Simulation summary

An ordered monolayer of the amine C18H39N (R-NH2 → RNH2*, R = octadecyl) on bare monoclinic ZrO$_{2}$(001) substrate (packing density 2.48 molecules/nm², 2 per supercell) was studied in BEEF-vdW on rev-vdW-DF2 geometries (remark: this kind of calculation missed its lab check; such changes were mostly too negative; the surface may rebuild to a lower form; includes a rearrangement of the surface), where its vacuum level shift ΔE$_{vac}$ on coating, excluding band bending equals -1.52 eV. An O atom (neighbours Ga at 1.90 Å (which has 5 O), Ga at 1.99 Å (4 O), In at 2.13 Å (6 O), In at 2.43 Å (6 O); 2.79 Å from the defect) at an O vacancy (charge +2; the missing O was bonded to 1 In and 2 Ga; nearest metals Ga at 2.3 Å, Ga at 2.4 Å, In at 2.4 Å, Ga at 3.1 Å and Ga at 3.1 Å) in amorphous ternary oxide containing indium and gallium in a mole ratio of 2 to 1 (1 eV broadening, energies calibrated against the measured ZnO peak) was studied in r2SCAN with half a core hole (remark: not checked against measurements; a learned potential made the glass; the structure isn't a minimum in HSE06; includes a lasting rearrangement of the glass), where its O K-edge absorption cross section at the 1st of 4 peaks equals 0.86 Mb, its O K-edge absorption cross section at the 2nd of 4 peaks equals 0.93 Mb, its maximum cross-section of the 3rd of 4 peaks in the O K-edge absorption spectrum equals 1.05 Mb and its O K-edge XAS intensity at the top of peak 4 of 4 (as a cross section) equals 0.50 Mb.